First-principles data

Q: What does HSE06@PBE give for a freestanding sheet of monoclinic InSe (3L)?
A: The calculated minimum vertical band gap is 2.011 eV.
In the lab, bulk InSe (rhombohedral, R3m) shows a smallest direct gap of 1.35 eV.

Task: estimate the PBE result for an anti-CdI2-type Ti<sub>2</sub>O(11-20) slab (film 7.4 angstroms in thickness).
Answer: average nearest-neighbour interatomic distance 2.033 Å, separation of the film's two opposite outermost atomic planes 5.781 Å and closest atom–atom distance 1.965 Å

Task: estimate the rev-vdW-DF2 result for neutral scandium on the germanium site (ScGe) (site 2 of 2) in trigonal ScGe<sub>2</sub>SbTe<sub>5</sub> (space group P3m1) (supercell size: 36 atoms).
Answer: mean outward relaxation of the nearest neighbours around the defect -0.048 Å and displacement d<sub>max</sub> of the most displaced host atom 0.290 Å

Task: estimate the HSE06@PBE result for trigonal Al<sub>2</sub>GaP<sub>2</sub>As (space group P3m1).
Answer: calculated minimum vertical band gap 2.464 eV

Q: What does PBE give for a zincblende AlAs(110) slab (film 6.1 angstroms in thickness)?
A: The ionisation energy is 5.36 eV.
When AlAs (F-43m) is measured, the ionisation energy is 6 eV.

Task: estimate the PBEsol result for rhombohedral ScInO<sub>3</sub> (space group R32).
Answer: volume 12.3 Å³ per atom

Q: What does PBEsol give for a cubic KNaSe(110) slab (space group F-43m) (film 7.7 angstroms in thickness)?
A: The ionisation energy is 3.97 eV.

Task: estimate the PBEsol result for a sheet of HfTe3 (space group P21/m) (3 layers).
Answer: workfunction 4.72 eV